With r2SCAN+rVV10 shifted to the HSE06 gap, we obtain for CdTe (Pmmn) a refractive index at 589 nm for light polarized along a of 3.22, a b-axis refractive index at 589 nm of 3.35 and a refractive index for 589 nm light polarised parallel to the c-axis of 3.26. In experiments on CdTe (F-43m), the refractive index is 2.8 (at 1060 nm, 298 K) and the refractive index is 2.74 (at 1550 nm). Calculations on BiTeO4F (C2/m) with r2SCAN shifted to the HSE06 gap yield a n at 589 nm along the indicatrix axis 21° from the crystallographic c axis of 1.98, a b-axis refractive index at 589 nm of 2.02 and an index of refraction at 37° to the a-axis for a wavelength of 589 nm of 2.03. Calculations on SrPS4 (P-1) with r2SCAN+rVV10 shifted to the HSE06 gap yield a n at 589 nm along the indicatrix axis 38° from the crystallographic c axis of 2.22, a 589 nm index of refraction with vibration direction approximately normal to (100) of 2.25 and a n(589 nm) at 45° from the b axis of 2.41. With r2SCAN+U+rVV10 shifted to the HSE06 gap, we obtain for KNiIrBr6 (P312) a refractive index at 589 nm (E ⊥ c) of 2.10 and a refractive index for 589 nm light polarised parallel to the c-axis of 1.99.